- In-Ga-Zn oxide (amorphous, 2:1:2 metal atomic ratio), In atom (bonded to 6 O; to 5 O without the defect; 2.75 Å from the defect) at interstitial H (charge -1; as a hydroxyl; nearest metals Zn at 2.3 Å, Zn at 2.4 Å, In at 2.5 Å, In at 2.7 Å and In at 3.3 Å): DFT (r2SCAN) (remark: such values missed their lab check, which had only other elements; a learned potential made the glass; metals trap two of the electrons, and in HSE06 such forms are almost never as stable as charge +1; includes a lasting rearrangement of the glass) indium-115 quadrupolar coupling C_Q 182 MHz, η (EFG) 0.56
- cubic tantalum in No. 229, substitutional Nb on the Ta site at the maximum of the generalized stacking fault energy (GSFE) curve for 1/2[1-11] slip on the (110) plane: RPBE on r2SCAN geometries (remark: not checked against measurements) ΔE_seg (site adjacent to the fault plane, nearest position, negative = segregation favored) -0.006 eV
- bare W(110) slab, surface W atom (bonded to 10 W, and to Ti of the adsorbate; 0.1 Å below the adsorbate-free surface's top heavy atom; W-W 2.66 to 3.27 Å, W-adsorbate Ti 2.55 Å) beside the adsorbed product of the step Ti(NMe2)4 → Ti(NMe2)3* + NMe2*, coverage 0.88 per nm²: RPBE ΔSCF on r2SCAN+rVV10 geometries (remark: its lab check passed, but had no case like this; the product may have lower forms) EB(W 4f7/2) (EF = 0, calibrated to one experimental line) 30.76 eV, ΔEB(W 4f7/2) relative to the substrate line -0.63 eV
- amorphous Si3N4 with NH2 and NH surface densities of 4.3 and 4.3 nm⁻², respectively, Hf atom (in HfI3; bonded to 3 I, and to 3 N of the surface) of reacted HfI4 (split into HfI3 (on N) and I (on Si)), coverage 0.86 per nm²: r2SCAN ΔSCF on r2SCAN+rVV10 geometries (remark: its lab check passed, but had no case like this; one small patch, and a learned potential made the glass; the surface is metastable, as it has a lower form; its calibration, in a metal, may not carry over; other products may be lower; less sure for a transition metal in a compound) EB(Hf 4f7/2) (adsorbate-free surface E_vac = 0, calibrated to one experimental line) 20.30 eV
- t-HfO2 (100) slab in vacuum (P42/nmc, 8 cation layers), indexed on a 3.6 × 3.6 × 5.2 Å cell, with 4 H2O taken up on each face per 37 Å² cell: LDA on r2SCAN+rVV10 geometries (remark: the same calculation in r2SCAN+rVV10 missed its lab check; it may have no barrier to the lower form; only metastable) surface energy per unit area (mean of both faces, relative to the crystal and free H2O at 0 K) -0.94 J m⁻²
- In-Ga-Zn oxide (amorphous, 1:3:6 metal atomic ratio), Ga atom (neighbours O at 1.82, 1.89, 1.92, 2.03 and 2.05 Å; nearest metal Zn at 2.86 Å), defect-free, quenched sample 4: DFT (r2SCAN) (remark: not checked against measurements; a learned potential made the glass) Ga 1s BE shift (initial state only) vs. mean Ga BE of the defect-free film -0.26 eV
- amorphous Al2O3 with 7.2 OH groups/nm², surface Al atom (bonded to 5 O, and to O of the adsorbate; 2.0 Å below the adsorbate-free surface's top heavy atom) beside intact adsorbed hexafluoroacetylacetone (enol), coverage 0.90 per nm²: PBEsol ΔSCF on r2SCAN+rVV10 geometries (remark: its lab check passed, but had no case like this; one small patch, and a learned potential made the glass; the surface is metastable, as it has a lower form; its calibration, in a metal, may not carry over) EB(Al 2p3/2) (adsorbate-free surface E_vac = 0, calibrated to one experimental line) 79.64 eV
- gas-phase ion-pair formation e⁻ + InMe3(C2H4) → InMe3⁻ + C2H4⁺ + e⁻: CCSD(T)//ωB97X-D3(BJ) (remark: not checked against measurements) thermochemical threshold at 0 K 10.47 eV